Simulation summary

r2SCAN predicts that the point defect Cl<sub>i</sub> in Si-I (lowest-energy configuration for each charge state) has a relaxation volume in charge state +1 with the Fermi level at the valence band maximum of 21.1 Å^3, a trace of the relaxation volume tensor for q = +1, E<sub>F</sub> at the CBM of 18.3 Å^3, a sensitivity of the defect formation energy to biaxial tensile strain in the (001) plane, charge state +1, electron chemical potential at the VBM of -162 meV/%, a dE_f/dε for uniaxial stress ∥ [110] (ε > 0 in tension, q = +1, E<sub>F</sub> = E<sub>VBM</sub>, min. over orientations) of -154 meV/% and a max ∂E<sub>form</sub>/∂ε for [110] uniaxial stress, tension positive, maximum taken over orientations, charge state q = +1, ε<sub>F</sub> = VBM of 3 meV/%.

HSE06 predicts that a V<sub>In</sub>-W<sub>In</sub> pair in c-In<sub>2</sub>O<sub>3</sub> (lowest-energy configuration for each charge state) (remark: not checked against measurements) has a relaxation volume of the defect with charge 0 of 0.3 Å^3, a min. slope of formation energy vs. (001) biaxial tensile strain across orientational variants of the defect, charge 0 of -43 meV/%, a maximum dE_f/dε over defect orientations for biaxial tensile strain in the (001) plane, charge state 0 of 17 meV/%, a rate of change of the formation energy with uniaxial-stress tensile strain along [110], q = 0, lowest value over orientations of -18 meV/% and a strain sensitivity of the defect formation energy under [110] uniaxial tensile stress, signed maximum over orientations (q = 0) of 29 meV/%.

HSE06 gives the point defect Ta<sub>i</sub> in ordered Hf<sub>0.5</sub>Zr<sub>0.5</sub>O<sub>2</sub> (Pc, monoclinic) (ordered alloy, lowest-energy configuration along the migration path) (remark: a rival form or path lies close; not checked against measurements) a relaxation volume in charge state +2 with the Fermi level at the valence band maximum of 18.3 Å^3 and a trace of the relaxation volume tensor for q = +2, E<sub>F</sub> at the CBM of 21.7 Å^3.

DD-r²SCAN predicts that interstitial Ru in monoclinic HfO2 (P21/c) (in its lowest form at each charge) (remark: not checked against measurements) has a relaxation volume of the defect with charge 0 of 11.6 Å^3, a rate of change of formation energy with (001) in-plane biaxial tensile strain at charge 0 of -244 meV/% and a ∂E<sub>form</sub>/∂ε for [100] uniaxial loading with free lateral relaxation, tensile strain positive, charge 0 of -190 meV/%.

HSE06 predicts that a H<sub>i</sub>-As<sub>C</sub> pair in diamond (C) (lowest-energy configuration for each charge state) has a relaxation volume of the defect with charge 0 of 13.9 Å^3, a rate of change of formation energy with (001) in-plane biaxial tensile strain at charge 0 of -718 meV/%, a rate of change of the formation energy with uniaxial-stress tensile strain along [110], q = 0, lowest value over orientations of -406 meV/% and a strain sensitivity of the defect formation energy under [110] uniaxial tensile stress, signed maximum over orientations (q = 0) of -305 meV/%.

DD-r²SCAN gives a H<sub>i</sub>-Ge<sub>Al</sub> pair in wurtzite AlN (P6<sub>3</sub>mc, hexagonal) (lowest-energy configuration for each charge state) (remark: the pair may not be bound; not checked against measurements) a relaxation volume in charge state +2 with the Fermi level at the valence band maximum of 6.2 Å^3, a trace of the relaxation volume tensor for q = +2, E<sub>F</sub> at the CBM of 20.2 Å^3, a sensitivity of the defect formation energy to biaxial tensile strain in the (001) plane, charge state +2, electron chemical potential at the VBM of 105 meV/% and a formation energy strain slope, uniaxial tension ∥ [100], q = +2, E<sub>F</sub> − E<sub>VBM</sub> = 0 of 37 meV/%.

r2SCAN gives Si vacancy diffusion in Ti<sub>3</sub>SiC<sub>2</sub> (P6<sub>3</sub>/mmc, hexagonal) (self-diffusion) a ground-state relaxation volume of -0.1 Å^3 and a V<sub>rel</sub> (saddle point) of 2.0 Å^3.

r2SCAN predicts that a V<sub>Mo</sub>-Sn<sub>Mo</sub> pair in body-centered cubic Mo (at the lowest point of the migration energy curve) (remark: the same calculation in PBEsol missed its lab check) has a relaxation volume of -2.0 Å^3.

r2SCAN gives the point defect Ru<sub>Rh</sub> in Rh (Fm-3m, cubic) a defect relaxation volume (216-site supercell) of -0.3 Å^3, a separation between the defect atom and its nearest Rh neighbour of 2.67 Å and a Bader charge on the Ru point-defect atom of 0.25 e.

r2SCAN gives the point defect Li<sub>Al</sub> in Al<sub>3</sub>Li (Pm-3m, cubic) a defect relaxation volume (216-site supercell) of 1.0 Å^3, a separation between the defect atom and its nearest Li neighbour of 2.82 Å and a Bader charge on the Li point-defect atom of 0.84 e.

HSE06 gives a vacancy of Sn next to interstitial H in rutile SnO2 (P42/mnm) (in its lowest form at each charge) (remark: not checked against measurements) a relaxation volume in charge state -3 with the Fermi level at the valence band maximum of 8.4 Å^3, a trace of the relaxation volume tensor for q = -3, E<sub>F</sub> at the CBM of -18.1 Å^3, a sensitivity of the defect formation energy to biaxial tensile strain in the (001) plane, charge state -3, electron chemical potential at the VBM of -182 meV/% and a formation energy strain slope, uniaxial tension ∥ [100], q = -3, E<sub>F</sub> − E<sub>VBM</sub> = 0 of -38 meV/%.

DD-r²SCAN gives Pt on Mg's site in MgO (Fm-3m) (in its lowest form at each charge) (remark: not checked against measurements) a relaxation volume in charge state +1 with the Fermi level at the valence band maximum of 5.0 Å^3 and a trace of the relaxation volume tensor for q = +1, E<sub>F</sub> at the CBM of 15.3 Å^3.